Calculated properties

compound, symmetry, theory, result, observed
Pb2AlTaO6, "Fm-3m, no. 225", HSE06, density ρ 9.909 g cm⁻³; mean NN distance 2.105 angstrom; unit-cell parameter a 7.838 angstrom; avg. distance from Pb to its 12 NNs 2.771 angstrom, -
Ta3AgAu2, C2/m, PBEsol, density ρ 17.07 g cm⁻³; mean NN distance 2.848 angstrom; unit-cell parameter a 9.256 angstrom; cell length b 4.026 angstrom; cell length c 5.801 angstrom; angle β between the conventional lattice vectors a and c 109.9 deg, -
epsilon-Fe3N, -, PBEsol, density ρ 7.836 g cm⁻³; mean NN distance 1.871 angstrom; unit-cell parameter a 4.567 angstrom; cell length c 4.259 angstrom; Fe-site bond length averaged over the 2 nearest neighbours 1.871 angstrom, "density 7.36 g/cm³, a = 2.7 Å (hexagonal, hcp iron subcell)"
ordered CdS0.25Se0.75, "R3m, no. 160", r2SCAN, density ρ 5.336 g cm⁻³; mean NN distance 2.612 angstrom; unit-cell parameter a 4.291 angstrom; cell length c 42.08 angstrom; Cd-site bond length averaged over the 4 nearest neighbours 2.629 angstrom, -